Computed values

Calculations on RuO4 adsorbed on a full inhibitor layer of 3-hexyne (bound by hexyne → C6H9* + ½ H2; 3.2 per nm²), less one molecule per cell, on bare Ru(0001) (1.57 nm² cell, gas at 10 Pa) with transition-state theory on optB88-vdW//r2SCAN+rVV10 (remark: not checked against measurements; with estimated vibrations) yield a log10 of the equilibrium site occupancy (fraction of sites) by the intact molecule at 250 °C, neglecting reactions of 0.0.
With transition-state theory on optB88-vdW//r2SCAN+rVV10, we obtain for bis(cyclopentadienyl)dihydridomolybdenum adsorbed on amorphous MoO3 with an OH density of 4.1 nm⁻², as a model of native Mo oxide (at a gas pressure of 10 Pa, in a 1.46 nm² simulation cell) (remark: not checked against measurements; one patch of a glass that a learned potential made) a log10 of the equilibrium site occupancy (fraction of sites) by the intact molecule at 250 °C, neglecting reactions of 0.0.